Simulation summary

| Formula | Case | Theory | Remark | Stable charge state q for any EF in the a-InGaZnO₄ gap [e] |
|---|---|---|---|---|
| W replacing Ga near the amorphous SiO₂/amorphous InGaZnO₄ interface (structural model 2) | 6.8 Å into the a-InGaZnO₄ from interface 1 | HISS | one site in one model; shallow levels aren't counted; includes a wider rearrangement of the stack | 3 |